r2SCAN-D4/SMD//B3LYP-D4 run on the aqueous cleavage of the Si-H bond of SiH(GeH3)(OH)-H (a cluster model of SiGe) by water, 3 further explicit waters, in pure water, an alternative to the lowest path found, direct path with no adduct (remark: this method missed its lab check) finished: Gibbs energy barrier at 25 °C (largest rise from the reactants or any minimum reached first) = 86.0 kJ/mol
LC-ωPBE-D3(BJ)/SMD//B3LYP-D4 run on HF2⁻-mediated Ta–O bond scission in the Ta2O5 model cluster TaO(OH)2-OTaO(OH)2 in water, alternative path (not the lowest found) with the incoming ligand adding to the metal first, 4 extra explicit waters, 1 M etchant (remark: this method missed its lab check; rough, as a constrained structure stands in for a saddle; the metal has fewer neighbors than in many solids, so may react far more easily than its film; the metal may hold too few waters; ωB97M-V's barriers on metals are below measured ones; forms with a further bridge, which can be much lower, were left out) finished: Gibbs energy barrier at 25 °C (largest rise from the reactants or any minimum reached first) = 70.0 kJ/mol
LC-ωPBE-D3(BJ)/SMD//B3LYP-D4 run on cleavage of the Zr-O bond in Zr(OSiH3)2(OH)-OSiH3 (a model cluster for Zr silicate) by aqueous HF, plus 3 explicit H2O, etchant conc. 1 M, route beginning with attachment of the incoming group to the metal (remark: this method missed its lab check; the metal has fewer neighbors than in many solids, so may react far more easily than its film; the metal may hold too few waters; ωB97M-V's barriers on metals are below measured ones; forms with a further bridge, which can be much lower, were left out) finished: Gibbs energy barrier at 25 °C (largest rise from the reactants or any minimum reached first) = 53.9 kJ/mol, log10 of the Eyring rate per bond in s⁻¹ (25 °C, 1 mol/L of etchant) = 3.4
r2SCAN-D4/SMD//B3LYP-D4 run on the aqueous cleavage of the Sc-N bond of Sc(OH)2(H2O)-NHSc(OH)2(H2O) (a cluster model of ScN) by acid hydrolysis with H3O⁺, 3 further explicit waters, etchant at 1 mol/L, hydrolysis (remark: this method missed its lab check; the metal has fewer neighbors than in many solids, so may react far more easily than its film; the metal may hold too few waters; ωB97M-V's barriers on metals are below measured ones; forms with a further bridge, which can be much lower, were left out) finished: Gibbs energy barrier at 25 °C (largest rise from the reactants or any minimum reached first) = 48.1 kJ/mol, log10 of the Eyring rate per bond in s⁻¹ (25 °C, 1 mol/L of etchant) = 4.4
PBE0-D3(BJ)/SMD//B3LYP-D4 run on aqueous cleavage of the Zn-O bond of Zn(OH)(H2O)2-OSn(OH)3 (a cluster model of an oxide of In, Ga, Zn or Sn, such as IGZO or ITO) by water, 3 extra explicit H2O, pure water, hydrolysis reaction (remark: this method missed its lab check; the metal has fewer neighbors than in many solids, so may react far more easily than its film; the metal may hold too few waters; ωB97M-V's barriers on metals are below measured ones; forms with a further bridge, which can be much lower, were left out) finished: Gibbs energy barrier at 25 °C (largest rise from the reactants or any minimum reached first) = 36.0 kJ/mol, log10 of the Eyring rate per bond in s⁻¹ (25 °C, in pure water) = 6.5
PBE0-D3(BJ)/SMD//B3LYP-D4 run on HF-induced splitting of Hf(OH)3-OHf(OH)3 (HfO2 model cluster) at its Hf–O bond with H3O⁺ as co-reactant under aqueous conditions, alternative to the lowest reaction path found, bond from metal to entering group formed first, 3 extra explicit waters, c(etchant) = 1 mol/L, etchant fragments already together (remark: this method missed its lab check; the metal has fewer neighbors than in many solids, so may react far more easily than its film; the metal may hold too few waters; ωB97M-V's barriers on metals are below measured ones; forms with a further bridge, which can be much lower, were left out) finished: Gibbs energy barrier at 25 °C (largest rise from the reactants or any minimum reached first) = 55.9 kJ/mol
ωB97M-V/SMD//B3LYP-D4 run on aqueous oxidation of the Si-H bond of SiH2(CH3)-H (a cluster model of hydrogen-rich SiC or SiCO) by peracetic acid, 3 extra explicit H2O, [etchant] = 1 M, multistep oxidation pathway (remark: this method missed its lab check) finished: Gibbs energy barrier at 25 °C (largest rise from the reactants or any minimum reached first) = 141.8 kJ/mol, log10 of the Eyring rate per bond in s⁻¹ (25 °C, 1 mol/L of etchant) = -12.0, log10 of the second-order Eyring rate constant per bond in L mol⁻¹ s⁻¹ (25 °C, dilute limit) = -12.0
r2SCAN-D4/SMD//B3LYP-D4 run on cleavage of the Hf-O bond in HfF3-OSi(OH)3 (a model cluster for Hf silicate) by aqueous HCl, 3 additional explicit water molecules, 1 M preassociated etchant, incoming ligand binds to the metal first (remark: this method missed its lab check; the metal has fewer neighbors than in many solids, so may react far more easily than its film; the metal may hold too few waters; ωB97M-V's barriers on metals are below measured ones; forms with a further bridge, which can be much lower, were left out) finished: Gibbs energy barrier at 25 °C (largest rise from the reactants or any minimum reached first) = 41.7 kJ/mol, log10 of the Eyring rate per bond in s⁻¹ (25 °C, 1 mol/L of preassociated etchant) = 5.5